Crystal  Symmetry  Case  Method  Remark  Result
B on Si's site with added H near the interface of HfO2 on Si(001)  -  8.6 Å into the Si from interface 1, the upper (001) face of Si against HfO2  hybrid DFT (HSE06)  one site in one model; one charge is only metastable; the passivant doesn't stay bonded at the defect; this method missed its lab check  -1/-2 CTL with respect to the VBM of Si 1.49 eV
CH₂OH* → CHOH* + H* step on the (001) face of Al/Cu-terminated η2-CuAl, indexed with b < c < a  -  -  rev-vdW-DF2  not checked against measurements  reaction energy for separately adsorbed reactants and products 0.85 eV
aminated monoclinic HfO₂(001) with surface densities of 3.8 bridging NH₂/nm² and 3.8 bridging OH/nm²  -  band of the Mo-O stretch of O bonded to Mo (one mode per cell) at the reacting site after the step N-H* + MoO2Cl2 → N-MoO2Cl* + HCl, slab model with a cell area of 1.1 nm²  DFT-PBEsol  such values missed their lab check in r2SCAN+rVV10; the product may have lower forms  harmonic normal-mode frequency 999 1/cm
O interstitial near the amorphous HfO₂/amorphous In₂O₃ interface  -  a-HfO₂ side, 2.5 Å from interface 1, nearest neighbors 2 Hf and 1 O (q = +2), 3 Hf (q = -2)  hybrid DFT (HSE06)  one site in one model  integrated spin density in charge state +1 1 μB; closest-neighbor bond length of the O atom, to another O, charge state +1 1.435 Å; Q(O) from IAO analysis, charge state +1 -0.43 e; Hirshfeld spin population of the most spin-polarized atom, O, charge state +1 0.75 μB
pristine copper (111) substrate  -  C atom (bonded to 3 H and C; one of 12 alike) of intact adsorbed Hf(OtBu)4, θ = 0.67 nm⁻²  PBEsol ΔSCF on r2SCAN+rVV10 geometries  not checked against measurements; a charge-transfer final state, so the main line may lie higher  core-level C 1s binding-energy shift (relative to C bonded to 3 H and C in gaseous Hf(OtBu)4, after adding the adsorbate-free surface's work function) -0.45 eV
a-Al₂O₃ with OH coverage of 7.2 nm⁻²  -  O atom (bonded to C and Hf, and to Al of the surface) of intact adsorbed Hf(OEt)4, θ = 0.45 nm⁻²  r2SCAN+rVV10  one small patch, and a learned potential made the glass; the surface is metastable, as it has a lower form; a bond of the surface opens  O-C bond distance 1.43 Å; O-Hf bond distance 2.24 Å; bond length between adsorbate O and surface Al 1.84 Å; vertical distance above the highest heavy atom of the adsorbate-free surface -0.1 Å
α-cristobalite SiO2(101) with 4.9 single silanols per nm²  -  reaction O-SiMe2Cl* + O3 → O-SiMeCl(OOOMe)* (oxidant's insertion; following O-H* + SiMe2Cl2 → O-SiMe2Cl* + HCl; the grafted Si is bonded to one O of the surface), 1.63 nm² cell  transition-state theory on rev-vdW-DF2//r2SCAN+rVV10  not checked against measurements; one determinant describes ozone poorly  log₁₀ of the rate of crossing the barrier from the gas, per free site, in s⁻¹, at p = 1 Torr and T = 100 °C -10.5; log₁₀ of the rate of crossing the barrier from the gas, per free site, in s⁻¹, at p = 1 Torr and T = 200 °C -8.0; log₁₀ of the rate of crossing the barrier from the gas, per free site, in s⁻¹, at p = 1 Torr and T = 300 °C -6.3; log₁₀ of the rate of crossing the barrier from the gas, per free site, in s⁻¹, at p = 1 Torr and T = 400 °C -5.1
wurtzite gallium(III) nitride  -  defect pair of manganese at the gallium position and sulfur at the nitrogen position (Mn_Ga–S_N), charge +1, spin 2, about Cs symmetry, nucleus: Ga with 4 N at 1.94 to 1.98 Å, 3.13 Å from the atom with the most spin, mean of 2 alike  PBEsol on HSE06 geometries  -  net spin within the atom's Voronoi cell 0.006 electrons
CuAl2  I4/mcm  free-standing 0.99 nm thick (110) film, 9 atomic layers, both faces Al-terminated and cut 1.35 Å above the next Al layer, with 4.9 Cl atoms/nm² adsorbed in an ordered layer on the top face, 300 K, current along [1-1-1]  PBEsol on rescaled r2SCAN geometries  not checked against measurements  width-normalised ballistic conductance for a chemical potential shift of -0.2 eV 7.18 G₀/nm; width-normalised ballistic conductance for a chemical potential shift of -0.1 eV 7.39 G₀/nm; width-normalised ballistic conductance for a chemical potential shift of +0.1 eV 6.45 G₀/nm; width-normalised ballistic conductance for a chemical potential shift of +0.2 eV 6.40 G₀/nm
Zn on Hf's site in free-standing monolayer 1T-HfS2  -  -  dielectric-dependent range-separated hybrid r2SCAN  -  stable charge state, max. 2 e; stable charge state, min. -2 e
AlAs (aluminium arsenide)  F-43m  O_As substitutional defect at a 30° Shockley partial with As core, Burgers vector 1/6⟨112⟩, line along ⟨110⟩, glide plane (111), core structure: glide set, with its core atoms paired along the line, one defect per 16.1 Å of line  HSE06 on r2SCAN geometries  the same calculation in r2SCAN missed its lab check in Si; includes the potential of a charged line, which depends on the cell  E_b to the dislocation (E_b > 0 attractive), E_F at midgap, q_core = -1, q_bulk = +1 2.02 eV; E_b to the dislocation (q = +1, E_b > 0 attractive) 0.64 eV; E_b to the dislocation (q = -1, E_b > 0 attractive) 2.80 eV
Cl_O defect in a-Ga-Zn-O (Ga/Zn = 1/5)  -  oxygen position formerly bound to four zinc atoms at 1.82, 2.05, 2.12 and 2.18 Å, Fermi level at the bottom of the conduction band, relative to half a molecule each of Cl₂ and O₂  hybrid DFT (HSE06)  a learned potential made the glass; not checked against measurements; one site in one model; includes a lasting rearrangement of the glass  formation energy in charge state +1 0.40 eV
(001) slab in vacuum with 7 cation layers cleaved from bulk α-PbO₂-type SnO₂ (space group Pbcn)  -  hkl relative to a 4.7 Å × 5.7 Å × 5.2 Å cell, unpassivated  r2SCAN+rVV10  this method missed its lab check  Δd_1,2/d_bulk (cation layers counted from the surface, average of both surfaces) 0.5 %; Δd_2,3/d_bulk (cation layers counted from the surface, average of both surfaces) 1.6 %; Δd_3,4/d_bulk (cation layers counted from the surface, average of both surfaces) -0.2 %
elemental silicon-I  -  defect pair of substitutional bismuth and substitutional zinc (Bi_Si–Zn_Si), most stable configuration of each charge state  DFT (r2SCAN)  -  trace of the relaxation volume tensor for q = -1, E_F at the VBM 16.0 Å3; trace of the relaxation volume tensor for q = -1, E_F at the CBM 18.8 Å3; sensitivity of the defect formation energy to biaxial tensile strain in the (001) plane, charge state -1, electron chemical potential at the VBM -122 meV/%; rate of change of the formation energy with uniaxial-stress tensile strain along [110], q = -1, Fermi energy at the valence band edge, lowest value over orientations -62 meV/%; formation energy change per unit tensile strain under [110] uniaxial stress, highest value over orientations, q = -1, E_F at the valence band maximum -53 meV/%
additional strontium atom in the amorphous Si₂N₂O matrix  -  net charge 0, mean of the cells  DFT (r2SCAN)  a learned potential made the glass  Sr Bader charge, transition-state configuration of migration 1.56 e; total magnetic moment at the transition state of migration 0.0 μB; distance from Sr to its nearest atom at the transition state of migration 2.25 Å; network deformation energy of the glass in the activated state of the diffusion hop 7.69 eV
V_O near the HfO₂/InP(001) interface (In-terminated InP)  -  0.3 Å into the amorphous HfO2 from interface 1, the upper cation-terminated (001) face of InP against HfO2, at a site bonded to 1 Hf + 2 In  hybrid DFT (HSE06)  one site in one model; a metastable level; includes a wider rearrangement of the stack; this method missed its lab check  E(+1/0) − E_V, with E_V of InP 0.85 eV; trap level (+1/0) below E_C of InP 0.47 eV; ε(+1/0) − E_VBM, a-HfO₂ 2.61 eV; (+1/0) charge transition level below the CBM of amorphous HfO₂ 2.94 eV
a-InZnO (In:Zn = 1:1)  -  O atom (bonded to 1 In and 3 Zn; 2.94 Å from the defect) at an O vacancy with one H 4.1 Å away (charge -1; as H on metal; the missing O was bonded to 2 In and 2 Zn; the metals nearest to the vacant site are Zn at 1.6 Å, In at 1.8 Å, In at 2.5 Å, In at 3.1 Å and Zn at 3.3 Å)  DFT (r2SCAN)  not checked against measurements; a learned potential made the glass; metals trap two of the electrons, and in HSE06 such forms are almost never as stable as charge +1; without the cell's charged background, about 0.2 eV higher per unit of positive charge; with the core hole its sign may differ  O 1s BE shift (initial state only) vs. mean O BE of the defect-free film 0.38 eV; O 1s binding energy shift without final-state effects, relative to the same atom in the absence of the defect 0.05 eV
Al2SiO5 on GaN(0001)  -  Ga atom (bonded to 3 N at 1.90 to 1.94 Å and 1 S at 2.25 Å; bonded to the added S; 1.6 Å into the GaN from the interface at the N face (000-1) of GaN) at an N dangling bond (backed by three Ga) with S in place of the N (charge 0; 0.6 Å into the GaN from the interface at the N face (000-1) of GaN) in a stack  r2SCAN ΔSCF on HSE06 geometries  atoms' shifts narrowly missed their lab check; one small model of the interface  ΔE_B(Ga 2p) with respect to the mean E_B inside the GaN without the defect -0.08 eV
the aqueous cleavage of the Ti-O bond of Ti(OH)3-OTi(OH)3 (a cluster model of TiO2) by HF with H3O⁺  -  3 further explicit waters, etchant at 1 mol/L, its parts already together, a path on which the metal first binds the new group  ωB97M-V/C-PCM//B3LYP-D4  this method missed its lab check; no saddle was found, so a constrained structure stands in for it; includes the metal's uptake of water; the metal may hold too few waters; forms with a further bridge, which can be much lower, were left out  Gibbs energy of the Ti–O cleavage transition state (TS2) at 25 °C measured from the reactants at infinite separation -26.2 kJ mol⁻¹
amorphous In-Zn oxide (In:Zn = 5:1)  -  O atom (neighbours In at 2.13 Å (which has 5 O), In at 2.16 Å (5 O), In at 2.20 Å (6 O), In at 2.42 Å (6 O); 3.38 Å from the defect) at an O vacancy holding two H (charge 0; as two H on metals; the missing O was bonded to 2 In and 1 Zn; nearest metals Zn at 2.0 Å, In at 2.2 Å, In at 2.5 Å, Zn at 2.7 Å and In at 3.5 Å)  r2SCAN ΔSCF  not checked against measurements; a learned potential made the glass; includes a lasting rearrangement of the glass  O 1s core-level binding energy shift relative to the O average in the defect-free film -0.10 eV
HfN (hafnium mononitride)  Fm-3m  tensile axis ∥ [110], all other σ_ij = 0  RPBE  past the first instability in r2SCAN  Cauchy stress at 35% tensile strain 40.8 GPa; Cauchy stress at 37.5% tensile strain 40.5 GPa; Cauchy stress at 40% tensile strain 40.0 GPa
rutile GeO2  P42/mnm  Ga on Ge's site next to Si on Ge's site, in its lowest form at each charge  hybrid DFT (HSE06)  not checked against measurements  change in defect formation energy at -1.5% volumetric strain under hydrostatic deformation, charge state -1, Fermi level at the VBM -38 meV; change in defect formation energy at +1.5% volumetric strain under hydrostatic deformation, charge state -1, Fermi level at the VBM 34 meV; change in defect formation energy at -2% biaxial strain in the (001) plane for charge state -1, with the Fermi level at the VBM -45 meV; change in defect formation energy at +2% biaxial strain in the (001) plane for charge state -1, with the Fermi level at the VBM 36 meV; change in defect formation energy at -1% strain under uniaxial stress along [100], charge state -1, Fermi level at the VBM 1 meV; change in defect formation energy at +1% strain under uniaxial stress along [100], charge state -1, Fermi level at the VBM 12 meV
β-Si₃N₄(0001) with surface densities of 6.0 nm⁻² for NH₂ and 6.0 nm⁻² for NH  -  band of the antisymmetric N-H stretch of NH2 bonded to Hf (2 modes per cell) at the reacting site after the step N-Hf(NH2)(NEtMe)2* + NH3 → N-Hf(NH2)2(NEtMe)* + HNEtMe (earlier: Hf(NEtMe)4 binds at N-H and loses NEtMe as HNEtMe, then NH3 replaces the grafted group's NEtMe with NH2, releasing HNEtMe), slab model with a cell area of 1.5 nm²  DFT-PBEsol  such values missed their lab check in r2SCAN+rVV10; the product may have lower forms  harmonic vibrational frequency (intensity-weighted average) 3508 1/cm
reaction IrF(CO)₃(g) → Ir(CO)₃(g) + F(g)  -  -  CCSD(T)//ωB97X-D3(BJ)  not checked against measurements  BDE at 0 K 4.73 eV